Calculated properties

r²SCAN predicts that Y3Si7 in Cmmm has a volume of 19 Å³ per atom. r²SCAN gives AgAuBi8 in C222 (on the lattice of AgAuSn8) a mean distance to the nearest neighbour of 2.903 Å and a mean distance from the Bi site to its 4 nearest neighbours of 2.974 Å. GGA-PBEsol predicts that Fe3PdNi12 in P4/mmm has an energy of formation of -0.1 eV per atom. MACE-MPA-0 (machine-learned potential) gives CaHOBr in P63mc a shear modulus (Hill average) of 18.21 GPa, a Young's modulus (Hill average) of 48.14 GPa, an elastic constant C11 of 78.18 GPa, an elastic constant C12 of 31.55 GPa, an elastic constant C13 of 29.98 GPa and an elastic constant C33 of 67.01 GPa. HSE predicts that YPtP in P-6m2 has a calculated band gap of 0.0 eV. HSE gives TaOsAgO6 in P312 a largest spin moment on one atom of 1.752 μB. r²SCAN predicts that HfZr2C2 in P3m1 has a density of states within about 0.2 eV of the Fermi level of 0.232 states/eV per atom. PET-OMat-S (machine-learned potential) gives CaPb4Te2Se3 in Cm a volume of 32 Å³ per atom. r²SCAN gives Ti2WAl2 in C2/m (+2.4% (001) biaxial strain) a longest distance from Ti to its first shell of neighbours of 3.341 Å and a strain normal to the (001) plane of -1.430 %. r²SCAN gives NaGaCl3Br in Cm (under uniaxial strain of -2.4% in the [010] direction) a volume of 29 Å³ per atom. LDA predicts that Fe6Si in R-3m (under 5 GPa) has a calculated band gap of 0.0 eV. LDA predicts that CeAg3Bi2 in P-3m1 has a net moment of 0.2 μB per atom.